Simulation summary

Within r2SCAN, tetragonal CaLa3Pd12 (P4/mmm) is found to have a colour CIELAB (L*) of 75, a colour CIELAB (a*) of -3, a colour CIELAB (b*) of 1 and a colour CIELAB (C*) of 3. orthorhombic AuZn4Ga (Imma) was studied in r2SCAN, where its colour CIELAB (L*) equals 90, its colour CIELAB (a*) equals 0.00, its colour CIELAB (b*) equals -1 and its colour CIELAB (C*) equals 1. Within r2SCAN, monoclinic Y3Zn4Al2 (C2/m) is found to have a colour CIELAB (L*) of 73, a colour CIELAB (a*) of 7, a colour CIELAB (b*) of 11 and a colour CIELAB (C*) of 13. Ba2Au2In (C2/c) was studied in r2SCAN, where its colour CIELAB (L*) equals 82, its colour CIELAB (a*) equals -1, its colour CIELAB (b*) equals 12 and its colour CIELAB (C*) equals 12. Within r2SCAN, monoclinic Ir2Al9 (P21/c) is found to have a colour CIELAB (L*) of 79, a colour CIELAB (a*) of 1, a colour CIELAB (b*) of -3 and a colour CIELAB (C*) of 3. monoclinic Rh3SiB (P21/m) was studied in r2SCAN, where its colour CIELAB (L*) equals 74, its colour CIELAB (a*) equals 1, its colour CIELAB (b*) equals 2 and its colour CIELAB (C*) equals 3. Within r2SCAN, LaIr (Pnma) is found to have a colour CIELAB (L*) of 82, a colour CIELAB (a*) of 1, a colour CIELAB (b*) of 1 and a colour CIELAB (C*) of 1. Within r²SCAN+rVV10, rhombohedral Eu2AsI (R-3m) is found to have a colour CIELAB (L*) of 56, a colour CIELAB (a*) of 0.00, a colour CIELAB (b*) of -2 and a colour CIELAB (C*) of 2. monoclinic TiSbS2 (C2/c) was studied in r2SCAN, where its colour CIELAB (L*) equals 75, its colour CIELAB (a*) equals -2, its colour CIELAB (b*) equals 11 and its colour CIELAB (C*) equals 11. Within r2SCAN, Zr2CO (C2/c) is found to have a colour CIELAB (L*) of 85, a colour CIELAB (a*) of -3, a colour CIELAB (b*) of 22 and a colour CIELAB (C*) of 22. Ba2PtZn6Al (R-3m) was studied in r2SCAN, where its colour CIELAB (L*) equals 82, its colour CIELAB (a*) equals -1, its colour CIELAB (b*) equals 4 and its colour CIELAB (C*) equals 5. orthorhombic Pd5AgGe2 (Immm) was studied in r2SCAN, where its colour CIELAB (L*) equals 78, its colour CIELAB (a*) equals 4, its colour CIELAB (b*) equals 4 and its colour CIELAB (C*) equals 6. Within r2SCAN, orthorhombic Mo3Rh5 (Amm2) is found to have a colour CIELAB (L*) of 85, a colour CIELAB (a*) of 0.00, a colour CIELAB (b*) of 0.00 and a colour CIELAB (C*) of 0.00. Within r²SCAN+rVV10, PtV2S6 (C2/m) is found to have a colour CIELAB (L*) of 68, a colour CIELAB (a*) of 1, a colour CIELAB (b*) of -3 and a colour CIELAB (C*) of 3. Within r2SCAN, orthorhombic Ta5Sb (Cmmm) is found to have a colour CIELAB (L*) of 79, a colour CIELAB (a*) of 1, a colour CIELAB (b*) of 6 and a colour CIELAB (C*) of 7. Within r2SCAN, Zr3Pt2Ga4 (C2/m) is found to have a colour CIELAB (L*) of 77, a colour CIELAB (a*) of 1, a colour CIELAB (b*) of 0.00 and a colour CIELAB (C*) of 1. antiperovskite tetramanganese nitride (Pm-3m) was studied in r2SCAN, where its colour CIELAB (L*) equals 74, its colour CIELAB (a*) equals -3, its colour CIELAB (b*) equals 5 and its colour CIELAB (C*) equals 6. Zr4CP2N (P-3m1) was studied in r2SCAN, where its colour CIELAB (L*) equals 74, its colour CIELAB (a*) equals 1, its colour CIELAB (b*) equals 0.00 and its colour CIELAB (C*) equals 1. Within r2SCAN, orthorhombic Pd2Cu2P (Ccc2) is found to have a colour CIELAB (L*) of 74, a colour CIELAB (a*) of -1, a colour CIELAB (b*) of 1 and a colour CIELAB (C*) of 1. Within r2SCAN, tetragonal MgAgIn2 (I4/mmm) is found to have a colour CIELAB (L*) of 94, a colour CIELAB (a*) of 0.00, a colour CIELAB (b*) of 0.00 and a colour CIELAB (C*) of 0.00. Within r2SCAN, tetragonal SrRh4In2Ge4 (I-42m) is found to have a colour CIELAB (L*) of 78, a colour CIELAB (a*) of 0.00, a colour CIELAB (b*) of 0.00 and a colour CIELAB (C*) of 1. Within r2SCAN, hexagonal Ca2Mg3Zn3Ge3 (P-62m) is found to have a colour CIELAB (L*) of 75, a colour CIELAB (a*) of 0.00, a colour CIELAB (b*) of -9 and a colour CIELAB (C*) of 9. Within r2SCAN, orthorhombic Pd8Bi2Sb (Immm) is found to have a colour CIELAB (L*) of 80, a colour CIELAB (a*) of 1, a colour CIELAB (b*) of 4 and a colour CIELAB (C*) of 4. Within r2SCAN, orthorhombic Ti4InBi (Cmmm) is found to have a colour CIELAB (L*) of 77, a colour CIELAB (a*) of 1, a colour CIELAB (b*) of 2 and a colour CIELAB (C*) of 3. monoclinic BaNbS4 (C2/c) was studied in r²SCAN+rVV10, where its colour CIELAB (L*) equals 56, its colour CIELAB (a*) equals 3, its colour CIELAB (b*) equals -2 and its colour CIELAB (C*) equals 3. Within r2SCAN, tetragonal Sr2Ag4In3Sn (P-4m2) is found to have a colour CIELAB (L*) of 87, a colour CIELAB (a*) of -3, a colour CIELAB (b*) of 15 and a colour CIELAB (C*) of 15. Within r2SCAN, monoclinic Mg2Pt3Zn2 (C2/m) is found to have a colour CIELAB (L*) of 84, a colour CIELAB (a*) of 2, a colour CIELAB (b*) of 5 and a colour CIELAB (C*) of 5. Within r2SCAN, trigonal SrCaAu2Zn2 (P-3m1) is found to have a colour CIELAB (L*) of 81, a colour CIELAB (a*) of 1, a colour CIELAB (b*) of -3 and a colour CIELAB (C*) of 3. Within r2SCAN, Y5Pt2Sb (I4/mcm) is found to have a colour CIELAB (L*) of 72, a colour CIELAB (a*) of 7, a colour CIELAB (b*) of 10 and a colour CIELAB (C*) of 12. BaAu2Ge2 (I4/mmm) was studied in r2SCAN, where its colour CIELAB (L*) equals 75, its colour CIELAB (a*) equals -2, its colour CIELAB (b*) equals -3 and its colour CIELAB (C*) equals 4. Ta2Ru3Ga (P4/mmm) was studied in r2SCAN, where its colour CIELAB (L*) equals 77, its colour CIELAB (a*) equals -1, its colour CIELAB (b*) equals -1 and its colour CIELAB (C*) equals 2. hexagonal Sc2Mn3Ni (P63/mmc) was studied in r2SCAN, where its colour CIELAB (L*) equals 78, its colour CIELAB (a*) equals 2, its colour CIELAB (b*) equals 2 and its colour CIELAB (C*) equals 3.